DFT results

Task: estimate the PBEsol result for a single Mg adatom at a close-packed step of Cu(100).
Answer: E(step foot) − E(terrace) -0.469 eV

Task: estimate the r2SCAN + one-dimensional multiphonon theory with HSE06 coupling result for Be on Ga's site next to a vacancy of Ga in wurtzite GaN (P63mc) (net spin 1 μB at charge +1 and 0 μB at charge 0, in a metastable form at charge 0) (remark: the same atoms are lower as another defect; a lower electronic state was found; from an extrapolated curve; such values missed their lab check badly, and real capture can be far faster).
Answer: direct multiphonon-emission cross section for valence-band hole capture at 300 K, q = 0 9.7e-17 cm²

Q: What does HSE06 give for the silicon–hydrogen complex (Si_{N}–H_{i}) in beta-trisilicon tetranitride (P6_3/m) (N sublattice position coordinated by 3 Si atoms, mean separation 1.74 Å, total spin magnetization 0 μB (charge state 0), 1 μB (charge state -1)) (remark: one charge is never the lowest (negative U))?
A: The (-1/0) thermodynamic transition level above the valence band edge is 4.98 eV and the (-1/0) thermodynamic transition level below the conduction band edge is 0.79 eV.

Task: estimate the r²SCAN result for iron diffusion via vacancies in IrSi (iridium monosilicide) (Pnma) (replacing iridium, paired with an iridium vacancy, b the shortest and c the longest axis) (remark: not checked against measurements).
Answer: solute–vacancy binding enthalpy at 0 K (positive when the pair is bound) 0.03 eV

Task: estimate the r2SCAN+rVV10 result for a single hydrogen atom on an unsupported h-BN monolayer missing one nitrogen atom (two-sided asymmetry of the relaxed defect, with one side defined as upper) (remark: r2SCAN+rVV10 missed the one such barrier measured).
Answer: energy at the translocation transition state referenced to the gas-phase atom -2.11 eV, energy relative to ½ H2 at the transition state for passing through 0.22 eV and penetration TS energy referenced to an adatom on the defect-free sheet -2.04 eV

Q: What does HSE06 on r2SCAN geometries give for a Zn atom (neighbours O at 1.94 and 2.13 Å; H at 1.70 Å; nearest metal Zn at 2.43 Å; 1.61 Å from the defect) at an O vacancy with one H 2.4 Å away (charge -1; as H on metal; the missing O was bonded to 4 Zn; the metals nearest to the vacant site are Zn at 1.6 Å, Zn at 1.6 Å, Zn at 1.8 Å, Zn at 2.3 Å and Zn at 3.2 Å) in amorphous Ga-Zn-O with Ga:Zn = 1:5 (remark: such values missed their lab check; a learned potential made the glass; the structure isn't a minimum in HSE06; it may ionize in a larger cell; metals trap two of the electrons, and in HSE06 such forms are almost never as stable as charge +1)?
A: The zinc-67 quadrupolar coupling C_Q is 17.1 MHz and the asymmetry parameter η of the electric field gradient tensor is 0.54.

Q: What does HSE06 give for aluminum-site lead (Pb_{Al}) in YAG (yttrium aluminium garnet) (Wyckoff 16a site, 6-fold coordinated by O, mean neighbour distance 1.92 Å)?
A: The d_min(Pb–O), q = +1 is 2.11 Å, the lead displacement from the lattice site in the +1 charge state is 0.00 Å, the d_min(Pb–O), q = -1 is 2.35 Å and the lead displacement from the lattice site in the -1 charge state is 0.00 Å.

Q: What does optB88-vdW//rev-vdW-DF2 give for AlH(CH3) on the Al-terminated CuAl2(001) slab (θ phase, initial I adatom density 6.8 per nm²) (1.46 nm² of surface per periodic cell) (remark: the same calculation in rev-vdW-DF2 missed its lab check on clean surfaces; the surface itself rearranges; it binds differently on the clean surface)?
A: The change in adsorption energy relative to the clean surface (positive = weaker binding) is -0.30 eV.

Q: What does (RPA+rSE)@PBEsol//r2SCAN+rVV10 give for the reaction Br(surface) + HF(g) → F(surface) + HBr(g) on mixed Br/F-terminated Si(100)-(2×1), made from the one-Br-per-dimer-atom surface by replacing 3.4 Br per nm² with F (simulation cell with a 1.18 nm² cross-section parallel to the surface) (remark: r2SCAN+rVV10 missed its lab check on metals)?
A: The average reaction energy from zero to this coverage is -0.20 eV.

Q: What does PBE0-D3(BJ)/SMD//B3LYP-D4 give for Zr–N bond cleavage in ZrF3-NH2 (a cluster model of an oxidized zirconium nitride surface) by HF in aqueous solution (3 additional explicit water molecules, 1 M etchant, pathway in which the metal first binds the incoming group) (remark: this method missed its lab check; includes the metal's uptake of water; the metal may hold too few waters)?
A: The ΔG of the reactant complex vs. separated reactants (25 °C) is -130.7 kJ/mol, the ΔG at 25 °C from the separated reactants to the first transition state (Zr–F bond formation with hydrogen transfer) is -88.1 kJ/mol, the ΔG(separated reactants → intermediate) at 25 °C, with the bond still intact and a new ligand other than water on the metal is -163.3 kJ/mol, the ΔG_TS2 relative to the free reactants (Zr-N breaking, T = 25 °C) is -117.4 kJ/mol and the Gibbs free energy of the product complex relative to the separated reactants at 25 °C is -168.1 kJ/mol.

Task: estimate the harmonic transition-state theory on RPBE//rev-vdW-DF2 result for the reaction MoH2Cp2* → MoHCp2* + H* on Si-terminated tetragonal MoSi2(112) precovered with 4.8 CH3 per nm² (1.65 nm² of surface per periodic cell) (remark: the surface itself rearranges; the layer rearranges into a higher form than its reference, and a lower one may exist; may be too fast, as any rise to the separated fragments isn't counted).
Answer: log10 of the reactive sticking probability at 300 °C, assuming no blocking by the layer -30.4

Q: What does ωB97M-V//ωB97X-D3(BJ) give for the exit-channel complex of the gas-phase MoF5 + TiCl4 → MoClF4 + TiCl3F ligand exchange (multiplicity = 2) (remark: not checked against measurements)?
A: The ΔH(298 K) relative to separated reactants is -58.6 kJ/mol.

Task: estimate the PBEsol on rescaled r2SCAN geometries result for a free-standing 2.96 nm thick (101) film of Pt2Si (I4/mmm) (27 atomic layers, both faces Pt-terminated and cut 0.82 Å above the next Si layer, 300 K, current along [1-1-1]) (remark: not checked against measurements).
Answer: ballistic Landauer conductance per width 18.0 G₀/nm, ballistic conductance per unit cross-sectional area 0.473 ×10¹⁵ S/m², ballistic conductance per unit area relative to bulk 0.582 and σ/σ_bulk (same constant τ) 0.438

Q: What does optB86b-vdW give for 6-layer WSe2 with the layer registry AbA/BcB/CaC/BcB/CaC/BcB (site order: bottom to top, uppercase = anion) (remark: not checked against measurements)?
A: The lattice parameter fixed to that of the isolated monolayer is 3.297 Å, the electrostatic potential step Δφ across the slab (vacuum above minus below) is -50.9 mV and the out-of-plane 2D polarization (positive upward) is -0.451 pC/m.

Q: What does PBEsol on r2SCAN geometries give for Sn substituted at the Ta position in non-crystalline TaB2 (site-averaged) (remark: not checked against measurements; a learned potential made the glass; only 2 sites gave a value; sites were chosen for an easy hop of the host's atom)?
A: The vacancy binding energy, Eb, with a neighbouring Ta vacancy (positive if attractive) is 0.74 eV.

Q: What does r2SCAN on r2SCAN+rVV10 geometries give for a surface Ta atom (bonded to 5 N, and to Cl of the adsorbate; 0.7 Å below the adsorbate-free surface's top heavy atom; one of 2 alike) beside intact adsorbed TiCl4 on clean, distorted cubic TaN(100) surface (0.65 nm⁻² coverage) (remark: the thin slab distorts; the surface is metastable, as it has a lower form)?
A: The ground-state q_Bader(Ta) is 1.95 e and the Bader charge on Ta in the core-hole state, including the charge of the hole is 1.46 e.